DFT results

We ran r2SCAN+rVV10 on a tetragonal P4mm BaTiO3(001) ferroelectric capacitor with Pt(001) electrodes under short-circuit boundary conditions (17 cation planes thick, ending in BaO, fcc Pt strained to fit the film, abrupt single-domain model, with Pb in place of all the outermost cations at its top interface, polarized toward the top interface, planes counted from the interface that the polarization points away from) (remark: not checked against measurements) and found that its out-of-plane polar cation-anion offset in cation plane 13 is 0.12 Å, its out-of-plane polar cation-anion offset in cation plane 14 is 0.14 Å, its out-of-plane polar cation-anion offset in cation plane 15 is 0.12 Å, its out-of-plane polar cation-anion offset in cation plane 16 is 0.17 Å and its out-of-plane polar cation-anion offset in cation plane 17 is -0.04 Å.